DFT results

Calculations on Fe₅Si (P6̄2m) with PBEsol yield a crystal density of 8.330 g/cm3, an average nearest-neighbor distance of 2.429 angstrom, an a-axis lattice constant of 4.224 angstrom, a c of 3.966 angstrom and an average Fe-site bond length (12 nearest neighbors) of 2.436 angstrom. With r2SCAN, we obtain for Ta₂Sr₃NaO₉ (P3̄m1) a crystal density of 6.417 g/cm3, an average nearest-neighbor distance of 2.144 angstrom, an a-axis lattice constant of 5.750 angstrom, a c of 7.156 angstrom and an average Sr-site bond length (12 nearest neighbors) of 2.894 angstrom. With PBEsol, we obtain for Ni₄PtCoW₆ (Amm2) a crystal density of 16.57 g/cm3, an average nearest-neighbor distance of 2.614 angstrom, an a-axis lattice constant of 2.651 angstrom, a cell parameter along the b axis of 5.291 angstrom, a c of 22.75 angstrom and an average W-site bond length (12 nearest neighbors) of 2.660 angstrom. With r2SCAN, we obtain for V₂Ba₃O₇ (I4/mmm) (spins alternating (110) planes) a crystal density of 6.312 g/cm3 and an average nearest-neighbor distance of 2.157 angstrom. With HSE06, we obtain for Rh₄Sb₄SeS₃ (R3) a crystal density of 8.009 g/cm3, an average nearest-neighbor distance of 2.478 angstrom, an a-axis lattice constant of 8.597 angstrom, a c of 10.44 angstrom and an average Rh-site bond length (6 nearest neighbors) of 2.525 angstrom. With r2SCAN+rVV10, we obtain for Hf₂TaS₂Se₄ (P3m1) a crystal density of 7.300 g/cm3, an average nearest-neighbor distance of 2.586 angstrom, an a-axis lattice constant of 3.625 angstrom, a c of 18.34 angstrom and an average Hf-site bond length (6 nearest neighbors) of 2.614 angstrom. With r2SCAN, we obtain for CoNi₃Mn (I4mm) (remark: doubtful: the cells may be in different spin or electronic states, so their differences needn't come from the stated change) a crystal density of 8.447 g/cm3. With r2SCAN, we obtain for Ba2IrS6 (Fm-3m) a crystal density of 5.374 g/cm3, an average nearest-neighbor distance of 2.573 angstrom, an a-axis lattice constant of 9.340 angstrom and a first-shell ⟨d⟩ at the S site of 2.365 angstrom. Calculations on VNbBr₆ (Fm3̄m) with r2SCAN yield a crystal density of 3.723 g/cm3, an average nearest-neighbor distance of 2.568 angstrom, an a-axis lattice constant of 10.36 angstrom and an average Br-site bond length (2 nearest neighbors) of 2.590 angstrom. With rev-vdW-DF2, we obtain for Mn₃VTe₈ (R3̄m) a crystal density of 6.642 g/cm3, an average nearest-neighbor distance of 2.674 angstrom, an a-axis lattice constant of 7.476 angstrom, a c of 19.16 angstrom and an average V-site bond length (6 nearest neighbors) of 2.695 angstrom. Calculations on Al₂In₆Sb₃As₅ (R3m) with r2SCAN yield a crystal density of 5.217 g/cm3, an average nearest-neighbor distance of 2.634 angstrom, an a-axis lattice constant of 4.366 angstrom, a c of 85.75 angstrom and an average Sb-site bond length (4 nearest neighbors) of 2.739 angstrom. Calculations on Bi₃La₆PS₂ (C2/m) with r2SCAN yield a crystal density of 6.864 g/cm3, an average nearest-neighbor distance of 3.090 angstrom, an a-axis lattice constant of 19.46 angstrom, a cell parameter along the b axis of 4.454 angstrom, a c of 8.932 angstrom and a lattice parameter β (conventional cell) of 103.5 °. Calculations on W₄Se₆TeS (P1) with r2SCAN+D3(BJ) yield a crystal density of 8.649 g/cm3, an average nearest-neighbor distance of 2.537 angstrom, an a-axis lattice constant of 6.588 angstrom, a cell parameter along the b axis of 6.792 angstrom, a c of 7.470 angstrom and an average W-site bond length (8 nearest neighbors) of 2.630 angstrom. With rev-vdW-DF2, we obtain for Ir₃MnO₈ (R3̄m) a crystal density of 8.970 g/cm3, an average nearest-neighbor distance of 1.978 angstrom, an a-axis lattice constant of 6.169 angstrom, a c of 12.80 angstrom and an average Ir-site bond length (6 nearest neighbors) of 2.019 angstrom. With r2SCAN, we obtain for Pt₆CrTa (P6̄m2) a crystal density of 19.07 g/cm3, a c of 4.557 angstrom and an average Ta-site bond length (12 nearest neighbors) of 2.785 angstrom. Calculations on WNbTaZrS₈ (Cm) with r2SCAN+D3(BJ) yield a crystal density of 5.639 g/cm3, an average nearest-neighbor distance of 2.456 angstrom, an a-axis lattice constant of 25.15 angstrom, a cell parameter along the b axis of 3.339 angstrom, a c of 5.801 angstrom and a lattice parameter β (conventional cell) of 103.2 °. Calculations on PtNa₂O₃ (C2/m) with PBEsol yield a crystal density of 7.109 g/cm3, an average nearest-neighbor distance of 2.130 angstrom, an a-axis lattice constant of 5.447 angstrom, a cell parameter along the b axis of 9.432 angstrom, a c of 5.571 angstrom and a lattice parameter β (conventional cell) of 109.3 °. With r2SCAN+rVV10, we obtain for Pb₄SiC₅ (R3m) a crystal density of 8.540 g/cm3, an average nearest-neighbor distance of 2.091 angstrom, an a-axis lattice constant of 3.282 angstrom, a c of 57.33 angstrom and a first-shell ⟨d⟩ at the Pb site of 2.413 angstrom. Calculations on Ba₆SbP₅ (P31m) with HSE06 yield a crystal density of 4.360 g/cm3, an average nearest-neighbor distance of 2.835 angstrom, an a-axis lattice constant of 8.665 angstrom, a c of 6.447 angstrom and an average Ba-site bond length (6 nearest neighbors) of 3.343 angstrom. Calculations on cobalt sulfarsenide (Pmn2₁) (started as Pmn21) with r2SCAN yield a crystal density of 6.261 g/cm3, an average nearest-neighbor distance of 2.267 angstrom, an a-axis lattice constant of 3.464 angstrom, a cell parameter along the b axis of 4.583 angstrom, a c of 5.543 angstrom and a min. NN distance for Co of 2.244 angstrom. In the lab, CoAsS (Pca21) shows a density of 6.33 g/cm³. Calculations on B20 ruthenium monosilicide (+1.6% uniaxial strain along [110]) with HSE06 yield a crystal density of 8.285 g/cm3, an average nearest-neighbor distance of 2.366 angstrom, a shortest Si nearest-neighbour distance of 2.357 angstrom, a longest Si bond length in the first coordination shell of 2.961 angstrom and an average lateral strain of -0.405 %. Experimentally, unstrained RuSi (cubic, T^4, P213) has a density of 8.3 g/cm³. Calculations on In3AlAs3P (P3m1) with r2SCAN yield a crystal density of 4.947 g/cm3, an average nearest-neighbor distance of 2.543 angstrom, an a-axis lattice constant of 4.194 angstrom, a c of 13.82 angstrom and a first-shell ⟨d⟩ at the As site of 2.573 angstrom. With r2SCAN, we obtain for Al₂PtSr (P2₁/m) a crystal density of 6.255 g/cm3, an average nearest-neighbor distance of 2.688 angstrom, an a-axis lattice constant of 4.232 angstrom, a cell parameter along the b axis of 7.313 angstrom, a c of 6.149 angstrom and a lattice parameter β (conventional cell) of 110.1 °. With r2SCAN, we obtain for Bi₂Sc₄PSe (P4/mmm) a crystal density of 6.254 g/cm3, an average nearest-neighbor distance of 2.863 angstrom, an a-axis lattice constant of 5.726 angstrom, a c of 5.731 angstrom and an average Bi-site bond length (6 nearest neighbors) of 2.864 angstrom.